Computed values

r²SCAN predicts that HfZn2Sn (space group P4/mmm) has a mean interband ε2 from 800 to 2500 nm of 15. r2SCAN+rVV10 gives C20H26Cl6N6O4Pu (space group P-1) a nearest neighbours (H–O) of 0.97 Å, a nearest neighbours (N–H) of 1.03 Å, a nearest neighbours (H–C) of 1.08 Å, a nearest neighbours (N–C) of 1.34 Å, a nearest neighbours (Pu–O) of 1.74 Å and a nearest neighbours (H–Cl) of 2.01 Å. r²SCAN gives La12Co6Cu (space group Im-3) a log moment slope with log volume of 2.58 and a hydrostatic bulk modulus of 35.1 GPa. r²SCAN predicts that TiNbSnB (space group P-6m2) has a wavelength (dip in reflectance) of 700 nm and a reflectance (dip in reflectance) of 46 %. r²SCAN predicts that Sr2Ca2Ag15 (space group R-3m) has an interband ε2 (3 eV) of 3.1 and an interband ε2 (5 eV) of 4.0. r2SCAN+U gives CdMn(CO3)2 (space group R-3) an electron mass (in the ab plane) of 0.57 m_e and an electron mass (along c) of 4.0 m_e. r²SCAN gives K2NbSi6O15 (space group P-1) a mean Bader basin volume (K) of 20.8 Å³, a mean Bader basin volume (Nb) of 10.5 Å³, a mean Bader basin volume (Si) of 2.8 Å³ and a mean Bader basin volume (O) of 17.2 Å³. r²SCAN gives RbMgAlH6 (space group Imma) a mean electron effective mass of 0.46 m_e. r²SCAN predicts that Na2SrNpF8 (space group I-4m2) has a distance to the next valence band of its spin of 0.00 eV and a distance to the valence top of the other spin of 2.62 eV. r²SCAN gives Sc3InO (space group Cm) an electrons outside the atoms per formula unit of 0.12. r²SCAN gives SrPd4SnP2 (space group P4/mmm) a nearest neighbours (P–P) of 2.28 Å, a nearest neighbours (Pd–P) of 2.46 Å, a nearest neighbours (Pd–Sn) of 2.69 Å and a nearest neighbours (Sr–Pd) of 3.18 Å. r²SCAN predicts that Ta2Al4C5 (space group R-3m) has a plasma frequency of 2.94 eV, a rms Fermi velocity of 5.39 ×10⁵ m/s, a resistivity times mean free path of 32.9 ×10⁻¹⁶ Ω m², a lowest plasma frequency of 1.00 eV, a highest plasma frequency of 3.54 eV and a resistivity times mean free path along best axis of 23.2 ×10⁻¹⁶ Ω m². r2SCAN+rVV10 predicts that CuPtSe4 (space group C2/m) has a width of hyperbolic range of 0.00 eV and a mean interband ε2 from 800 to 2500 nm of 44. r²SCAN predicts that RhCuGa2 (space group I-4m2) has a shear modulus of 55.6 GPa, a Young's modulus of 150 GPa, a Poisson ratio of 0.35, a density of 9.45 g/cm³, a hydrostatic bulk modulus of 164 GPa and a universal anisotropy index of 2.8. r²SCAN gives AlZr3N2 (space group P6_3/mmc) an absorption of a small sphere in water (400 to 700 nm) of 17 μm²/μm³ and an absorption of a small sphere in water (700 to 1350 nm) of 3.6 μm²/μm³. r²SCAN gives Sr4V2O9 (space group P-3c1) an electron mass (in the ab plane) of 24 m_e and an electron mass (along c) of 8.0 m_e. r²SCAN gives VNi6 (space group R-3m) a reflectance (450 nm) of 63 %, a reflectance (550 nm) of 68 %, a reflectance (633 nm) of 74 % and a reflectance (650 nm) of 74 %. r²SCAN gives Sr2Mg5Al5 (space group Pmmm) an electrons per atom (filled shells, Al 3p) of 3.0 and a band centre from the Fermi level (filled shells, Al 3p) of -2.66 eV. r²SCAN predicts that Rh2CuSb (space group Fm-3m) has a mean Bader basin volume (Rh) of 15.9 Å³, a mean Bader basin volume (Cu) of 10.9 Å³ and a mean Bader basin volume (Sb) of 15.8 Å³. r²SCAN gives La5Zn4Sn (space group P4/mmm) a formation energy of -0.42 eV/atom. r2SCAN+SOC predicts that BC9N2Br2Cl5F2 (space group P-1) has a r2SCAN gap with the coupling of 1.62 eV. r²SCAN predicts that Y2RuRh (space group Fm-3m) has a mean Bader charge (Y) of 1.56 e, a mean Bader charge (Ru) of -1.53 e and a mean Bader charge (Rh) of -1.58 e. r²SCAN gives ScRh3Si2 (space group Imma) a mean interband ε2 from 800 to 2500 nm of 35. r2SCAN+U+rVV10 predicts that VI2·2H2O (space group P-1) has an electrons per atom (filled shells, V 3d) of 3.6, a band centre from the valence band top (filled shells, V 3d) of -0.81 eV, an electrons per atom (filled shells, O 2p) of 5.0, a band centre from the valence band top (filled shells, O 2p) of -6.67 eV, an electrons per atom (filled shells, H 1s) of 0.4 and a band centre from the valence band top (filled shells, H 1s) of -9.22 eV.